MgIr6Al5 (Immm)
functional: DFT-r2SCAN
enthalpy of formation: -0.99 eV per atom

Ca₃Au₂Bi₂ (#65)
functional: r2SCAN+rVV10
enthalpy of formation: -0.86 eV per atom